Simulation summary

compound	space group	system	functional	remark	result
Ag2SiSe3	P21/c	point defect Si_i	r2SCAN with HSE06 band edges	further charges may be stable	unpaired electron number in the q = +2 state 0.00; unpaired electron number in the q = 0 state 0.00; unpaired electron number in the q = -1 state 1
BiY3O7	P-1	point defect N_O, chemical potentials from equilibrium with the compound's decomposition products, position 2i, (x, y, z) = (0.3, 0.07, 0.51)	r2SCAN with HSE06 band edges	-	formation energy at the VBM for charge state +3 0.73 eV; formation energy at the VBM for charge state +2 1.93 eV; formation energy at the VBM for charge state +1 3.11 eV; formation energy at the VBM for charge state -1 7.43 eV